Simulation summary

* Li$_{2}$PtGa (space group F-43m), ε$_{biax}$ = -3% in the (110) plane: PBEsol density 8.857 g/cm³, mean distance to the nearest neighbour 2.517 Å, shortest distance from Pt to its first shell of neighbours 2.534 Å, longest distance from Pt to its first shell of neighbours 2.608 Å, strain normal to the (110) plane 2.044 %
* rock-salt magnesium sulfide: PBE density 2.625 g/cm³, mean distance to the nearest neighbour 2.612 Å, lattice constant a 5.225 Å, mean distance from the Mg site to its 6 nearest neighbours 2.612 Å; vs experiment: density = 2.68 g/cm³ (cubic, theoretical density), a = 5.19 Å (cF8)
* Sr$_{2}$PbGeO$_{6}$ (space group Fm-3m): r2SCAN density 7.061 g/cm³, mean distance to the nearest neighbour 2.105 Å, lattice constant a 8.033 Å, mean distance from the Ge site to its 6 nearest neighbours 1.891 Å
* BST50 (space group Fm-3m), ε$_{biax}$ = +4.5% in the (001) plane: PBE density 5.130 g/cm³, mean distance to the nearest neighbour 2.180 Å, shortest distance from O to its first shell of neighbours 1.942 Å, longest distance from O to its first shell of neighbours 2.084 Å, strain normal to the (001) plane -2.618 %
* hafnium carbide (space group P6$_{3}$mc): PBEsol density 11.05 g/cm³, mean distance to the nearest neighbour 2.182 Å, lattice constant a 3.781 Å, lattice constant c 9.251 Å, mean distance from the Hf site to its 4 nearest neighbours 2.208 Å; vs experiment: HfC (cubic, Fm-3m): density = 12.7 g/cm³
* LiSn$_{2}$Si$_{4}$ (space group Amm2): rev-vdW-DF2 density 4.040 g/cm³, mean distance to the nearest neighbour 2.498 Å, lattice constant a 2.887 Å, lattice constant b 6.602 Å, lattice constant c 15.38 Å, mean distance from the Si site to its 2 nearest neighbours 2.352 Å
* tungsten triselenide (space group P4/nmm): PBE density 4.567 g/cm³, mean distance to the nearest neighbour 2.360 Å, lattice constant a 6.704 Å, lattice constant c 6.807 Å, mean distance from the Se site to its first shell of neighbours 2.416 Å
* Lu$_{2}$MnS$_{4}$ (space group Fd-3m), uniaxially strained by +1% along [110]: PBEsol density 5.687 g/cm³, mean distance to the nearest neighbour 2.469 Å, shortest distance from S to its first shell of neighbours 2.396 Å, longest distance from S to its first shell of neighbours 2.654 Å, mean transverse strain -0.335 %; vs experiment: unstrained Lu2MnS4 (spinel, Fd-3m): density = 5.44 g/cm³
* RhCo (space group Cmmm): LDA density 11.05 g/cm³, mean distance to the nearest neighbour 2.489 Å, lattice constant a 2.628 Å, lattice constant b 4.378 Å, lattice constant c 4.229 Å, mean distance from the Co site to its 14 nearest neighbours 2.686 Å
* CsFeSe$_{2}$ (space group Immm), alternating spin-up and spin-down (001) planes: PBE density 4.341 g/cm³, mean distance to the nearest neighbour 2.666 Å
* Sn$_{2}$HfTiO$_{6}$ (space group I4mm): r2SCAN density 6.786 g/cm³, mean distance to the nearest neighbour 1.993 Å, lattice constant a 5.523 Å, lattice constant c 8.980 Å, mean distance from the Sn site to its 4 nearest neighbours 2.373 Å
* TaSbO$_{5}$ (space group I4mm): PBEsol density 4.895 g/cm³, mean distance to the nearest neighbour 1.902 Å, lattice constant a 5.297 Å, lattice constant c 9.253 Å, mean distance from the Sb site to its 5 nearest neighbours 1.922 Å